DFT results

| Crystal | Case | Theory | Remark | Result |
|---|---|---|---|---|
| an adlayer of CH3C on Si-terminated hexagonal MoSi2(10-11) | 1.07 nm² cell | rev-vdW-DF2 | not checked against measurements; the surface itself rearranges | mean formation energy per adsorbate (7.5 per nm², against CH4(g) and H2(g)) 1.87 eV; mean formation energy per adsorbate (8.4 per nm², against CH4(g) and H2(g)) 1.92 eV; mean formation energy per adsorbate (9.4 per nm², against CH4(g) and H2(g)) 2.14 eV; mean formation energy per adsorbate (10.3 per nm², against CH4(g) and H2(g)) 2.33 eV |
| [MoO2(H2PO4)(OH)(H2O)2] in water | octahedral, singlet, ligand bound by 1 phosphoryl O, protonated at phosphoryl O ×2; ligand, in any protonation state: phosphate | B3LYP-D4/C-PCM with 12 explicit outer waters | - | mean bond length from Mo to the ligand's phosphoryl O 2.025 Å; mean bond length from Mo to oxo 1.703 Å; mean bond length from Mo to hydroxide 1.885 Å; mean bond length from Mo to water 2.337 Å; number of hydrogen bonds donated to the outer waters 5; number of hydrogen bonds accepted from the outer waters 6 |
| (43-74) twin boundary in hcp ruthenium | - | r2SCAN | not checked against measurements; a lower structure may exist; may depend on the cell's size | work of separation to the crystal's plain, relaxed faces 5.03 J/m² |
| the gas-phase dissociative electron attachment e⁻ + SnPhCl3 → SnPhCl2 + Cl⁻ | - | B2GP-PLYP-D3(BJ)//ωB97X-D3(BJ) | not checked against measurements | thermochemical threshold energy at 0 K 0.19 eV |